{"formula": "Bi₂Sb₂STe₅", "sg": "R3m", "xc": "r2SCAN+D3(BJ)", "hole conductivity effective mass (directional harmonic mean) [mₑ]": 0.308}
{"formula": "Ba₃SnO₅", "sg": "P4̄3m", "xc": "MS2", "remark": "doubtful", "hole conductivity effective mass (directional harmonic mean) [mₑ]": 1.105}
{"formula": "C₆H₁₂O₆Re₂S₂", "sg": "P1̄", "case": "at 8 GPa", "xc": "DFT-HSE06", "remark": "doubtful", "hole conductivity effective mass (directional harmonic mean) [mₑ]": 3.019}
{"formula": "3R-copper indium oxide", "case": "+1.12% shear strain between [0001] and [11-20]", "xc": "r2SCAN+rVV10", "remark": "doubtful", "hole conductivity effective mass (directional harmonic mean) [mₑ]": 3.130}